Calculated properties

low-density amorphous InGaZnO4 (4.75 g/cm³), In atom (bonded to 5 O; 3.90 Å from the defect) at an O vacancy holding one H (charge -1; as H on metal; the missing O was bonded to 1 Ga and 3 Zn; nearest metals Ga at 1.7 Å, Zn at 1.8 Å, Zn at 2.1 Å, Ga at 3.7 Å and In at 3.7 Å) / HSE06 on r2SCAN geometries (remark: such values missed their lab check, which had only other elements; a learned potential made the glass; it may ionize in a larger cell; metals trap two of the electrons, and in HSE06 such forms are almost never as stable as charge +1) / ¹¹⁵In nuclear quadrupole coupling constant (C_Q): -283 MHz